YGaF6 (001) surface (Fm-3m), 8.1 Å film by r²SCAN+D3(BJ)-ATM => ionization potential 9.42 eV
Li2BaSiTe4 (100) surface (I-42m), 15.0 Å film by SOGGA => ionization potential 5.29 eV
hafnium oxide (100) surface (P42/nmc), 7.1 Å film by optB88-vdW (remark: doubtful: the cells may differ in a second way, such as a distortion that only some of them made, so their differences needn't come from the stated change) => ionization potential 6.34 eV
In4AlSb5 (I-4m2), (100) surface, 4.6 Å film by BEEF-vdW => ionization potential 5.01 eV